Simulation summary

MnFe2CuN (P4/mmm)
functional: DFT-r2SCAN
N NQCC (absolute value): 0.321 MHz
maximum nitrogen nuclear quadrupole resonance (NQR) frequency: 0.241 MHz

rhombohedral LaScSb2 (R-3m)
functional: r²SCAN+rVV10
Sc NQCC (absolute value): 0.432 MHz
maximum scandium nuclear quadrupole resonance (NQR) frequency: 0.093 MHz
EFG tensor eigenvalue Vzz for Sb: 0.81 ×10²¹ V/m²
antimony electric field gradient (EFG) asymmetry parameter: 0.00
Sb NQCC (absolute value): 10.7 MHz
maximum antimony nuclear quadrupole resonance (NQR) frequency: 3.21 MHz

monoclinic C12H14BiBr5N2 (P21/c)
functional: r²SCAN+rVV10
Bi NQCC (absolute value): 273 MHz
maximum bismuth nuclear quadrupole resonance (NQR) frequency: 45.3 MHz

AlAsO4 (I-4)
functional: DFT-r2SCAN
As NQCC (absolute value): 2.13 MHz
maximum arsenic nuclear quadrupole resonance (NQR) frequency: 1.06 MHz
EFG tensor eigenvalue Vzz for O: 13.3 ×10²¹ V/m²
oxygen electric field gradient (EFG) asymmetry parameter: 0.18
O NQCC (absolute value): 8.22 MHz
maximum oxygen nuclear quadrupole resonance (NQR) frequency: 2.45 MHz

orthorhombic Cu2GeS3 (Imm2)
functional: DFT-r2SCAN
Ge NQCC (absolute value): 38.9 MHz
maximum germanium nuclear quadrupole resonance (NQR) frequency: 6.36 MHz

rhombohedral Ca3MnTa3N8 (R-3m)
functional: DFT-r2SCAN
Mn NQCC (absolute value): 15.0 MHz
maximum manganese nuclear quadrupole resonance (NQR) frequency: 4.49 MHz
EFG tensor eigenvalue Vzz for Ta: -11.5 ×10²¹ V/m²
tantalum electric field gradient (EFG) asymmetry parameter: 0.47
Ta NQCC (absolute value): 885 MHz
maximum tantalum nuclear quadrupole resonance (NQR) frequency: 185 MHz

hexagonal Zr3Ir2CuAl3 (P-62m)
functional: DFT-r2SCAN
Cu NQCC (absolute value): 18.5 MHz
maximum copper nuclear quadrupole resonance (NQR) frequency: 9.26 MHz
EFG tensor eigenvalue Vzz for Al: 1.52 ×10²¹ V/m²
aluminum electric field gradient (EFG) asymmetry parameter: 0.93
Al NQCC (absolute value): 5.38 MHz
maximum aluminum nuclear quadrupole resonance (NQR) frequency: 1.44 MHz

rhombohedral SrMgAgZn (R3m)
functional: DFT-r2SCAN
Mg NQCC (absolute value): 12.4 MHz
maximum magnesium nuclear quadrupole resonance (NQR) frequency: 3.71 MHz
EFG tensor eigenvalue Vzz for Ag: 10.6 ×10²¹ V/m²
silver electric field gradient (EFG) asymmetry parameter: 0.00
EFG tensor eigenvalue Vzz for Zn: 5.39 ×10²¹ V/m²
zinc electric field gradient (EFG) asymmetry parameter: 0.00

rhombohedral K2ZnSnF6 (R-3)
functional: DFT-r2SCAN
Zn NQCC (absolute value): 0.980 MHz
maximum zinc nuclear quadrupole resonance (NQR) frequency: 0.294 MHz
EFG tensor eigenvalue Vzz for Sn: 2.25 ×10²¹ V/m²
tin electric field gradient (EFG) asymmetry parameter: 0.00
EFG tensor eigenvalue Vzz for F: 6.67 ×10²¹ V/m²
fluorine electric field gradient (EFG) asymmetry parameter: 0.05

LaPt2Zn4 (P42/mnm)
functional: DFT-r2SCAN
Zn NQCC (absolute value): 19.0 MHz
maximum zinc nuclear quadrupole resonance (NQR) frequency: 5.62 MHz

tetragonal ScTiIn2 (P4/mmm)
functional: DFT-r2SCAN
Ti NQCC (absolute value): 0.270 MHz
maximum titanium nuclear quadrupole resonance (NQR) frequency: 0.058 MHz
EFG tensor eigenvalue Vzz for In: -14.5 ×10²¹ V/m²
indium electric field gradient (EFG) asymmetry parameter: 0.04
In NQCC (absolute value): 271 MHz
maximum indium nuclear quadrupole resonance (NQR) frequency: 45.2 MHz

trigonal RbNaHfBr6 (P-31c)
functional: r²SCAN+rVV10
Na NQCC (absolute value): 0.427 MHz
maximum sodium nuclear quadrupole resonance (NQR) frequency: 0.213 MHz
EFG tensor eigenvalue Vzz for Hf: -1.82 ×10²¹ V/m²
hafnium electric field gradient (EFG) asymmetry parameter: 0.00
Hf NQCC (absolute value): 149 MHz
maximum hafnium nuclear quadrupole resonance (NQR) frequency: 31.8 MHz

monoclinic SrCa2PbBr8 (P2/m)
functional: r²SCAN+rVV10
Ca NQCC (absolute value): 0.715 MHz
maximum calcium nuclear quadrupole resonance (NQR) frequency: 0.142 MHz
EFG tensor eigenvalue Vzz for Pb: 4.01 ×10²¹ V/m²
lead electric field gradient (EFG) asymmetry parameter: 0.57

HfTi2IrAu2Al3 (Amm2)
functional: DFT-r2SCAN
Ti NQCC (absolute value): 9.50 MHz
maximum titanium nuclear quadrupole resonance (NQR) frequency: 1.96 MHz

hexagonal ScMgZn4 (P6/mmm)
functional: DFT-r2SCAN
Mg NQCC (absolute value): 6.50 MHz
maximum magnesium nuclear quadrupole resonance (NQR) frequency: 1.95 MHz
EFG tensor eigenvalue Vzz for Zn: 7.33 ×10²¹ V/m²
zinc electric field gradient (EFG) asymmetry parameter: 0.00
Zn NQCC (absolute value): 21.6 MHz
maximum zinc nuclear quadrupole resonance (NQR) frequency: 6.49 MHz

tetragonal BaAuZnSn2 (I-4m2)
functional: DFT-r2SCAN
Zn NQCC (absolute value): 8.33 MHz
maximum zinc nuclear quadrupole resonance (NQR) frequency: 2.50 MHz
EFG tensor eigenvalue Vzz for Sn: 8.30 ×10²¹ V/m²
tin electric field gradient (EFG) asymmetry parameter: 0.34

triclinic CuB2S4O16 (P-1)
functional: DFT-r2SCAN
B NQCC (absolute value): 0.283 MHz
maximum boron nuclear quadrupole resonance (NQR) frequency: 0.142 MHz

Ba3CeInS6 (R-3c)
functional: r²SCAN+rVV10
In NQCC (absolute value): 36.4 MHz
maximum indium nuclear quadrupole resonance (NQR) frequency: 6.06 MHz
EFG tensor eigenvalue Vzz for S: 5.25 ×10²¹ V/m²
sulfur electric field gradient (EFG) asymmetry parameter: 0.16
S NQCC (absolute value): 8.81 MHz
maximum sulfur nuclear quadrupole resonance (NQR) frequency: 4.42 MHz

hexagonal SrAg3In2 (P63/mmc)
functional: DFT-r2SCAN
In NQCC (absolute value): 142 MHz
maximum indium nuclear quadrupole resonance (NQR) frequency: 23.7 MHz

tetragonal Hf2MoAu (P4/mmm)
functional: DFT-r2SCAN
Mo NQCC (absolute value): 6.07 MHz
maximum molybdenum nuclear quadrupole resonance (NQR) frequency: 1.82 MHz

Cu3MgFe4O12 (Im-3)
functional: r²SCAN+U
O NQCC (absolute value): 6.28 MHz
maximum oxygen nuclear quadrupole resonance (NQR) frequency: 1.84 MHz

CaHfPd6 (P4/mmm)
functional: DFT-r2SCAN
Hf NQCC (absolute value): 127 MHz
maximum hafnium nuclear quadrupole resonance (NQR) frequency: 27.2 MHz

tetragonal Ag9Zn2Al (P4/mmm)
functional: DFT-r2SCAN
Al NQCC (absolute value): 0.673 MHz
maximum aluminum nuclear quadrupole resonance (NQR) frequency: 0.202 MHz

hexagonal LaRh6GeSb3 (P-6m2)
functional: DFT-r2SCAN
Ge NQCC (absolute value): 4.61 MHz
maximum germanium nuclear quadrupole resonance (NQR) frequency: 0.768 MHz
EFG tensor eigenvalue Vzz for Sb: 10.7 ×10²¹ V/m²
antimony electric field gradient (EFG) asymmetry parameter: 0.54
Sb NQCC (absolute value): 141 MHz
maximum antimony nuclear quadrupole resonance (NQR) frequency: 40.1 MHz

tetragonal LaCoSi3 (I4mm)
functional: DFT-r2SCAN
Co NQCC (absolute value): 22.5 MHz
maximum cobalt nuclear quadrupole resonance (NQR) frequency: 4.82 MHz

BaMg2In4Al (R-3m)
functional: DFT-r2SCAN
Mg NQCC (absolute value): 1.51 MHz
maximum magnesium nuclear quadrupole resonance (NQR) frequency: 0.454 MHz
EFG tensor eigenvalue Vzz for Al: -2.46 ×10²¹ V/m²
aluminum electric field gradient (EFG) asymmetry parameter: 0.00
Al NQCC (absolute value): 8.73 MHz
maximum aluminum nuclear quadrupole resonance (NQR) frequency: 2.62 MHz

TmRuGe (Pnma)
functional: DFT-r2SCAN
Ge NQCC (absolute value): 28.1 MHz
maximum germanium nuclear quadrupole resonance (NQR) frequency: 4.68 MHz

orthorhombic TaMn2B4 (Immm)
functional: DFT-r2SCAN
Mn NQCC (absolute value): 21.2 MHz
maximum manganese nuclear quadrupole resonance (NQR) frequency: 6.06 MHz

tetragonal Cu2InSnSe4 (I-42m)
functional: r²SCAN+rVV10
In NQCC (absolute value): 57.9 MHz
maximum indium nuclear quadrupole resonance (NQR) frequency: 9.65 MHz
EFG tensor eigenvalue Vzz for Sn: 0.82 ×10²¹ V/m²
tin electric field gradient (EFG) asymmetry parameter: 0.00
EFG tensor eigenvalue Vzz for Se: -13.7 ×10²¹ V/m²
selenium electric field gradient (EFG) asymmetry parameter: 0.66

monoclinic K2TcBr2F4 (C2/m)
functional: DFT-r2SCAN
Tc NQCC (absolute value): 39.7 MHz
maximum technetium nuclear quadrupole resonance (NQR) frequency: 6.60 MHz
EFG tensor eigenvalue Vzz for Br: 32.0 ×10²¹ V/m²
bromine electric field gradient (EFG) asymmetry parameter: 0.02
Br NQCC (absolute value): 239 MHz
maximum bromine nuclear quadrupole resonance (NQR) frequency: 119 MHz

orthorhombic InAsSe (Pnma)
functional: r²SCAN+rVV10
As NQCC (absolute value): 87.6 MHz
maximum arsenic nuclear quadrupole resonance (NQR) frequency: 49.0 MHz
EFG tensor eigenvalue Vzz for Se: -5.85 ×10²¹ V/m²
selenium electric field gradient (EFG) asymmetry parameter: 0.07

Hf2TaBi (P4/mmm)
functional: DFT-r2SCAN
Ta NQCC (absolute value): 2446 MHz
maximum tantalum nuclear quadrupole resonance (NQR) frequency: 524 MHz
EFG tensor eigenvalue Vzz for Bi: 23.3 ×10²¹ V/m²
bismuth electric field gradient (EFG) asymmetry parameter: 0.00
Bi NQCC (absolute value): 238 MHz
maximum bismuth nuclear quadrupole resonance (NQR) frequency: 39.7 MHz